[PET-MAD-S 1.6+D3(BJ) (machine-learned potential)] β-gallium(II) selenide, -2.25% equibiaxial strain in (0001), other strain components zero: strain-induced change in total energy = 10.37 meV atom⁻¹, mean in-plane stress (negative in compression) = -3.203 GPa
[DFT (PBE)] As2MgSn [#160], +3% [0001] uniaxial strain, lateral dimensions fixed: strain-induced change in total energy = 5.433 meV atom⁻¹, uniaxial stress σ (positive in tension) = 1.976 GPa
[PET-MAD-S 1.6 (machine-learned potential)] InGaN2 [P3m1], +1.5% uniaxial strain along [1-100]: strain-induced change in total energy = 1.733 meV atom⁻¹, uniaxial stress σ (positive in tension) = 2.876 GPa
[DFT (LDA)] AlAs4Ga3 [#8], -1.5% equibiaxial strain in (010): strain-induced change in total energy = 5.060 meV atom⁻¹, mean in-plane stress (negative in compression) = -2.406 GPa